a-InGaZnO4 (low density, 5.24 g/cc), Ga atom (bonded to 4 O; 3.27 Å from the defect) at interstitial H (charge +1; as a hydroxyl; nearest metals Ga at 2.3 Å, Zn at 2.6 Å, Zn at 2.8 Å, Ga at 3.3 Å and In at 3.5 Å) by LAK on r2SCAN geometries (remark: such values missed their lab check; a learned potential made the glass) -> ⁷¹Ga QCC (C_Q) 14.3 MHz
a-Ga2O3, Ga atom (with a share of the trapped electrons; neighbours O at 1.84, 1.89 and 1.93 Å; nearest metal Ga at 2.49 Å; 1.61 Å from the defect) at an O vacancy (charge 0; the missing O was bonded to 3 Ga; nearest metals Ga at 1.6 Å, Ga at 1.6 Å, Ga at 3.0 Å, Ga at 3.1 Å and Ga at 3.8 Å) by LAK on r2SCAN geometries (remark: such values missed their lab check; a learned potential made the glass) -> ⁷¹Ga QCC (C_Q) 18.4 MHz, η (EFG) 0.79
amorphous In-Ga oxide (In:Ga = 1:5), Ga atom (bonded to 4 O; 3.54 Å from the defect) at an O vacancy holding two H (charge +2; as one H on metal and a hydroxyl; the missing O was bonded to 3 Ga; nearest metals Ga at 2.0 Å, Ga at 2.2 Å, Ga at 2.6 Å, Ga at 3.2 Å and Ga at 3.4 Å) by r²SCAN (remark: such values missed their lab check; a learned potential made the glass) -> ⁷¹Ga QCC (C_Q) 13.9 MHz, η (EFG) 0.68
amorphous mixed oxide of indium, gallium and zinc in the atomic proportions 5:1:3, Ga atom (bonded to 4 O; 2.61 Å from the defect) at an O vacancy holding two H (charge 0; as two H on metals; the missing O was bonded to 3 In and 1 Ga; nearest metals Ga at 1.9 Å, In at 2.3 Å, In at 2.3 Å, In at 2.4 Å and In at 3.5 Å) by LAK on r2SCAN geometries (remark: such values missed their lab check; a learned potential made the glass) -> ⁷¹Ga QCC (C_Q) 15.6 MHz
a-In-Ga-O (cation ratio In:Ga = 2:1), Ga atom (bonded to 4 O; 2.91 Å from the defect) at an O vacancy holding two H (charge 0; as two H on metals; the missing O was bonded to 3 In and 1 Ga; nearest metals Ga at 1.9 Å, In at 2.2 Å, In at 2.3 Å, In at 2.5 Å and In at 3.4 Å) by HSE06 on r2SCAN geometries (remark: such values missed their lab check; a learned potential made the glass) -> ⁷¹Ga QCC (C_Q) 19.8 MHz
amorphous mixed oxide of indium, gallium and zinc in the atomic proportions 1:4:1, Ga atom (bonded to 4 O; 2.54 Å from the defect) at interstitial H (charge -1; as a hydroxyl; nearest metals Ga at 2.4 Å, Ga at 2.5 Å, Ga at 2.9 Å, In at 3.1 Å and Ga at 3.3 Å) by LAK on r2SCAN geometries (remark: such values missed their lab check; a learned potential made the glass; metals trap two of the electrons, and in HSE06 such forms are almost never as stable as charge +1) -> ⁷¹Ga QCC (C_Q) -14.3 MHz
a-In-Ga-O (cation ratio In:Ga = 3:1), Ga atom (bonded to 5 O; to 4 O without the defect; 3.88 Å from the defect) at an O vacancy (charge +2; the missing O was bonded to 3 In and 1 Ga; nearest metals Ga at 1.9 Å, In at 2.3 Å, In at 2.5 Å, In at 2.5 Å and In at 3.4 Å) by LAK on r2SCAN geometries (remark: such values missed their lab check; a learned potential made the glass; includes a lasting rearrangement of the glass) -> ⁷¹Ga QCC (C_Q) -25.6 MHz